First-principles data

Formula & Symmetry & Case & Theory & Remark & Result & measured \\
\hline
MnRh$_{2}$Ga & Fm-3m, No. 225 & +1.5% uniaxial strain along [001], other dimensions held & r2SCAN+rVV10 & - & magnetic moment 1.09 μ_B/atom & - \\
In$_{2}$Al$_{2}$PAs$_{3}$ & P-4m2, No. 115 & - & LAK & - & formation energy per atom -0.51 eV atom⁻¹ & - \\
MgSc$_{2}$In & Cmcm, No. 63 & - & PET-OMAD-S (machine-learned potential) & without LO-TO splitting & highest optical phonon frequency at Γ 275 1/cm & - \\
LuSH & P6$_{3}$/mmc, No. 194 & - & PBEsol & - & theoretical E$_{gap}$ 1.70 eV & - \\
ScPdAg$_{4}$ & F-43m, No. 216 & - & PBEsol & - & volume per atom 17.5 Å³/atom & - \\
Ru$_{3}$Ti$_{2}$Al & P-3m1, No. 164 & - & PET-OMAD-S (machine-learned potential) & - & volume per atom 13.7 Å³/atom & - \\
Zr$_{2}$LiAu & P4/mmm, No. 123 & - & PBEsol & - & bulk modulus K 101 GPa & - \\
LaPtI & P-3m1, No. 164 & - & MACE-MPA-0+D3(BJ) (machine-learned potential) & - & volume per atom 32.0 Å³/atom & - \\
TiNb$_{2}$Ru$_{5}$Al$_{2}$ & P4/mmm, No. 123 & - & SOGGA & - & density of electronic states g(E) within roughly 0.2 eV on either side of the Fermi level 0.437 states/eV per atom & - \\
Tl2Te5 & I4/m & - & r2SCAN & - & theoretical E$_{gap}$ 0.41 eV & - \\
Cd$_{3}$Zn$_{2}$Se$_{2}$Te$_{3}$ & R3m, No. 160 & +0.75% biaxial strain in the (0001) plane & PET-OMat-S (machine-learned potential) & - & volume per atom 31.3 Å³/atom & - \\
Ta$_{3}$Si & I4/mmm, No. 139 & - & HSE06 & - & theoretical E$_{gap}$ 0.00 eV & Ta3Si (A15, Pm-3n): band gap 0 eV (a metal, no gap) \\
CdSiN2 & I-42d & +2.4% biaxial strain in the (001) plane, other dimensions held & PBEsol & - & ε$_{s}$ 12.7 & - \\
PbHgS$_{2}$ & P3m1, No. 156 & - & rev-vdW-DF2 & - & hole effective mass m$_{h}$* harmonically averaged over directions 0.802 m0 & - \\
Sr$_{2}$ScPO$_{6}$ & Fm-3m, No. 225 & - & TASK & doubtful & hole effective mass m$_{h}$* harmonically averaged over directions 1.227 m0 & - \\
SrCaPd2Si2 & P4mm & - & PET-OMat-S (machine-learned potential) & without LO-TO splitting & highest optical phonon frequency at Γ 259 1/cm & - \\
Cs$_{2}$KRbCa$_{4}$Sb$_{4}$ & I4mm, No. 107 & - & PBEsol & without LO-TO splitting & highest optical phonon frequency at Γ 222 1/cm & - \\
Co$_{8}$SnGe & C2/m, No. 12 & - & MACE-MPA-0 (machine-learned potential) & - & bulk modulus K 124 GPa & - \\
Y$_{2}$SeH$_{4}$ & R-3m, No. 166 & on the lattice of Y2SH4 & r2SCAN-L & - & theoretical E$_{gap}$ 1.55 eV & - \\
Nb2Ga & I4/mmm & - & PBEsol & - & formation energy per atom -0.22 eV atom⁻¹ & - \\
FePt$_{2}$Sb & I4/mmm, No. 139 & on the lattice of FeRh2Sb & SevenNet-l3i5 (machine-learned potential) & - & minimum optical phonon frequency ω$_{min}$ at the Γ point (imaginary modes negative) 95.95 1/cm & - \\
GaInAsSb & Pmm2 & - & r2SCAN & metallic, and in good metals electrons carry most of the heat; the lattice part leaves out scattering by electrons, so may be too high & minimum optical phonon frequency ω$_{min}$ at the Γ point (imaginary modes negative) 52.99 1/cm; κ$_{l}$,avg (300 K) 15.50 W/(m K); lattice thermal conductivity (κ$_{xx}$ + κ$_{yy}$ + κ$_{zz}$)/3 at 300 K with one isotope per element 15.62 W/(m K) & - \\
Ru2AlGa & P4/mmm & - & RPA@r2SCAN & - & excess enthalpy over a mechanical mixture of Pm-3m RuAl and Pm-3m RuGa 12.59 meV/atom & - \\
Fr$_{2}$MoCuI$_{6}$ & Fm-3m, No. 225 & - & PBEsol & not the ground state & bulk modulus K 28 GPa & - \\
CaMnRhP$_{2}$ & I-4m2, No. 119 & -1% uniaxial strain along [100] & MACE-MPA-0 (machine-learned potential) & - & minimum optical phonon frequency ω$_{min}$ at the Γ point (imaginary modes negative) 143.7 1/cm & - \\
Sr$_{3}$CaS$_{4}$ & Cmmm, No. 65 & - & HSE06 & - & formation energy per atom -2.29 eV atom⁻¹ & - \\
strontium aluminate & Ama2, No. 40 & - & r2SCAN & without LO-TO splitting & highest optical phonon frequency at Γ 933 1/cm & - \\
spinel cadmium aluminate & - & +4.5% shear strain between [110] and [001] & G0W0+BSE & - & n$_{BSE}$(589 nm) 1.882 & - \\
ruthenium monoboride & P6$_{3}$/mmc, No. 194 & - & PBEsol & - & basal-plane ρ$_{e}$-ph at 300 K 6.256 μΩ-cm; c-axis ρ$_{e}$-ph at 300 K 35.25 μΩ-cm; electron-phonon coupling constant λ 0.255; average distance an electron travels between collisions at 300 K 13.30 nm & - \\
Fr2TlInCl6 & Fm-3m & - & HSE06 & - & theoretical E$_{gap}$ 3.62 eV & - \\
zinc-blende ZnTe & - & +1.5% shear strain between [001] and [110] & r2SCAN & - & ε$_{s}$ 10.5 & unstrained ZnTe (F-43m): static permittivity 9.7 \\
MgZn4Se5 & I-4m2 & - & PBEsol & - & bulk modulus K 61 GPa & - \\